AgMnPuO6 (space group P-31c) by r2SCAN+U -> electric field gradient Vzz at O -7.03 ×10²¹ V/m², EFG asymmetry parameter η at the O site 0.38, size of the O NMR quadrupolar coupling CQ 4.35 MHz, frequency of the uppermost O NQR line 1.27 MHz